Simulation summary

crystal	symmetry	theory	result
InMoS2	#194	r2SCAN+rVV10	cell volume per atom 19.9 Å³ per atom
TiRh2	Cmmm	r²SCAN	avg. Bader charge (Ti) 1.50 e; avg. Bader charge (Rh) -0.75 e
RbNaMnCl6	#149	HSE	calculated E_gap 2.39 eV
BaPdPtBi2	#11	r2SCAN+rVV10	6s-projected electron count per Bi site in the occupied bands 1.8; barycentre of the filled part of the Bi 6s band referenced to the Fermi energy -11.21 eV; 6p-projected electron count per Bi site in the occupied bands 3.6; barycentre of the filled part of the Bi 6p band referenced to the Fermi energy -3.15 eV